Tin at the lanthanum position (Sn_La) in hexagonal La₂O₃ (total spin moment of 0 μB in the +1 charge state and 1 μB in the 0 charge state, with a metastable structure in the 0 charge state) was studied in HSE (remark: one charge is never the lowest (negative U); one vibration describes it poorly; from an extrapolated curve; such values missed their lab check), where its Huang Rhys factor (charge 0, from the geometry of charge +1) equals 88.

Antimony at the yttrium position (Sb_Y) in cubic Y₂O₃ (Ia3̄, No. 206) (Y site surrounded by 6 O atoms averaging 2.28 Å away, m_tot(q = 0) = 0 μB, m_tot(q = -1) = 1 μB, q = 0 not in its ground-state configuration) was studied in r²SCAN (remark: one charge is never the lowest (negative U); one vibration describes it poorly; such values missed their lab check), where its Huang Rhys factor (charge 0, from the geometry of charge -1) equals 68, its effective phonon energy (charge 0, along the 0/-1 configuration coordinate) equals 23 meV and its effective phonon energy (charge -1, along the 0/-1 configuration coordinate) equals 20 meV.

Fluorine at the oxygen position (F_O) in α-quartz GeO₂ (P3₁21, No. 152) (total spin moment of 1 μB in the 0 charge state and 0 μB in the -1 charge state, with a metastable structure in the 0 charge state) was studied in HISS (remark: one charge is never the lowest (negative U); it has rearranged away from the named sites; one vibration describes it poorly; such values missed their lab check), where its Huang Rhys factor (charge 0, from the geometry of charge -1) equals 140, its effective phonon energy (charge 0, along the 0/-1 configuration coordinate) equals 17 meV, its Huang Rhys factor (charge -1, from the geometry of charge 0) equals 90, its effective phonon energy (charge -1, along the 0/-1 configuration coordinate) equals 26 meV and its emission width at 0 K (hole capture at charge -1) equals 0.50 eV.

Mg on Si's site next to interstitial Li in α-quartz SiO2 (P3221) (net spin 1 μB at charge +2 and 2 μB at charge +1, in a metastable form at charge +1) was studied in HSE (remark: it has rearranged away from the named sites; the same atoms are lower as another defect; a lower electronic state was found; one vibration describes it poorly; from an extrapolated curve; such values missed their lab check), where its Huang Rhys factor (charge +2, from the geometry of charge +1) equals 27.